1. ordered Ga₀.₇₅Al₀.₂₅P (P-43m, No. 215), W at the Al position, chemically ordered alloy: HSE distance from the W atom to its nearest neighbour, P (charge -1) 2.34 Å, displacement of the W atom from the lattice site (charge -1) 0.01 Å
2. bare WC(0001), ending in W, ordered monolayer of the carboxylic acid C19H38O2 (R-COOH → RCOO* + ½ H2, R = octadecyl), packing density 4.55 molecules/nm², 1 per supercell: r2SCAN+rVV10 on rev-vdW-DF2 geometries (remark: not checked against measurements) work function of the uncoated surface 5.15 eV
3. an N dangling bond (backed by three Ga) near the interface of HfO2 on GaN(0001), 1.2 Å into the GaN from interface 2, the N face, (000-1), of GaN against HfO2, total charge +1, reaction: among the atoms of N-H + H on an anion, a step that breaks N-H and O-H and forms N-H and O-H: HISS (remark: one path at one site in one model; a more direct path may be much lower; not checked against measurements) forward barrier 1.43 eV, reverse barrier 1.44 eV
4. gas-phase ligand exchange Pt(acac)2 + SiH(CH3)3 → PtH(acac) + Si(CH3)3(OC(CH3)(CHC(CH3)(O))), acac: acetylacetonate: ωB97X-D3(BJ) transition-state entropy at 298 K and 1 bar (relative to the separated reactants, singlet path, step 1 of 2) -143.0 J/(mol K), zero-point contribution to the transition-state enthalpy (relative to the separated reactants, singlet path, step 1 of 2) 0.5 kJ/mol
5. H-covered AlN(000-1), neutral Y atom on Al's site, H on three top atoms in four, 1.00 nm² cell: r2SCAN+rVV10 (remark: this method missed its lab check; includes a rearrangement of the surface) segregation energy from the sixth atomic layer to the fourth atomic layer (negative if favourable) -0.35 eV
6. Au_Mo in free-standing monolayer 2H-MoSe₂: rev-vdW-DF2 (remark: such values missed their lab check) transition level above valence band (+2/+1) -0.66 eV, transition level above valence band (+1/0) 0.36 eV
7. hydroxylated monoclinic HfO₂ (-111) facet with 2.3 terminal OH and 2.3 μ-OH groups per nm², surface Hf atom (bonded to 7 O and H; 2.0 Å below the adsorbate-free surface's top heavy atom) beside intact adsorbed SiH3(NEt2), coverage 0.76 × 10¹⁴ cm⁻²: HSE06 ΔSCF on r2SCAN+rVV10 geometries (remark: its lab check passed, but had no case like this; its calibration, in a metal, may not carry over; less sure for a transition metal in a compound) core-level Hf 4f7/2 binding energy (from the vacuum level of the adsorbate-free surface, calibrated to one measured line) 21.39 eV
8. bilayer of GaSe-type Ga2SSe (S-Ga-Ga-Se from the bottom) on PtSe2 sliding from AbC AccA to AbC BaaB stacking, stacking sequence read from the bottom up, capital letters denote anions, lattice-matched by strain: HSE06-D3(BJ) on r2SCAN+rVV10 geometries (remark: not checked against measurements) change in the electrostatic potential step (vacuum above minus below) -66.9 mV, switchable 2D polarization (half the magnitude of the change in the vertical dipole per area) 0.296 pC/m
9. the gas-phase protolysis SnCl2 + (CH3)2NNH2 → Sn(CH3N(CH3)NH)Cl + HCl: collision-limit rate theory on PBE0-D3(BJ)//ωB97X-D3(BJ) (remark: the same calculation in ωB97M-V missed its lab check on rates; no saddle was found, and the real rate may be far lower) log10 of an upper bound on the rate constant in cm³ molecule⁻¹ s⁻¹ (100 °C, high-pressure limit) -21.1, log10 of an upper bound on the rate constant in cm³ molecule⁻¹ s⁻¹ (200 °C, high-pressure limit) -19.0, log10 of an upper bound on the rate constant in cm³ molecule⁻¹ s⁻¹ (300 °C, high-pressure limit) -17.6, log10 of an upper bound on the rate constant in cm³ molecule⁻¹ s⁻¹ (400 °C, high-pressure limit) -16.6
10. gaseous As(OMe)3, name: trimethoxyarsine: binary-encounter-Bethe (BEB) theory on Hartree-Fock orbitals with an ωB97M-V threshold (remark: this method missed its lab check) peak total electron-impact ionization cross section 15.6 Å²
11. 1,1,1,5,5,5-hexafluoro-4-hydroxypent-3-en-2-one on clean In₀.₅Ga₀.₅As(110), molecular adsorption, coverage 0.69 nm⁻²: ωB97M-V//r2SCAN+rVV10 (remark: the same calculation in r2SCAN+rVV10 missed its lab check; the alloy is an ordered stand-in) adsorption energy (negative if bound) -1.21 eV
12. adsorbed CH₃O on Mo(321) with preadsorbed C₆H₆ at 1.2 per nm², supercell area of 1.67 nm²: rev-vdW-DF2 (remark: this method missed its lab check on clean surfaces; the clean surface's cell may differ in width) change in adsorption energy from the clean surface (positive if weaker) 0.01 eV